Computed values

VCrH₄ (space group P4/mmm) by DFT-r2SCAN → formation energy -0.16 eV/atom
K₂ThF₆ (space group P6̄2m) by r2SCAN0 → calculated minimum direct energy gap 10.30 eV, ρ_calc 5.00 g/cm3; vs experimental value: density 4910 kg/m³, or 4.91 g/cm³ (hexagonal)
barium nickel vanadate (space group R3̄) by DFT-PBEsol → formation energy -2.09 eV/atom
Eu2IrH5 (space group I4mm) by r2SCAN+U, with Eu²⁺ and U = 5 eV → position of the lowest unoccupied 4f level (r2SCAN+U) 8.9 eV, position of the highest occupied 4f level (r2SCAN+U) -1.5 eV
ScMg5Cu3 (space group C222) by DFT-r2SCAN → decomposition energy (negative if stable) 28 meV per atom, DOS(E_F) 0.45 per eV per atom
Cs₃SbO₃ (space group P2₁3) by HSEsol → magnetic moment 0.00 μ_B/atom
K₂TlCl₃ (space group Cmcm) by a fit to the RPA's screening (on r2SCAN's bands) → range-separation parameter μ 1.21 Å⁻¹
LiBaSb (space group P6̄m2) by HSEsol → calculated electronic band gap 1.18 eV
U₃CS₂ (space group P3̄m1) by DFT-r2SCAN → mean atomic volume 19.6 Å³/atom
Ra₃SrTh₂O₈ (space group Cm) by DFT-HSE06 → calculated minimum direct energy gap 4.30 eV
Fe₂SeS₃ (space group P2₁) by the RPA on the volume (on PBEsol's orbitals) → RPA equilibrium volume 13.90 Å³/atom
CsVF₃ (space group P6₃/mmc) by r2SCAN+U → ρ_calc 4.77 g/cm3, decomposition energy (negative if stable) -26 meV per atom
cadmium carbodiimide (space group R3m) by DFT-HSE06 → calculated electronic band gap 3.21 eV
Fe₄NiAl₈ (space group I4mm) by DFT-r2SCAN → ρ_calc 5.13 g/cm3, decomposition energy (negative if stable) 42 meV per atom, cohesion energy 4.29 eV/atom, DOS(E_F) 0.30 per eV per atom
ZnCoMnTe₃ (space group Imm2), transition: Néel by r2SCAN linear response → Weiss constant θ from linear-response J_ij -449 K, width of the magnon spectrum calculated by linear response 71 meV, magnon velocity from linear response 19.7 km/s
ZrBrCl (space group P2₁/m) by DFT-HSE06 → calculated electronic band gap 0.83 eV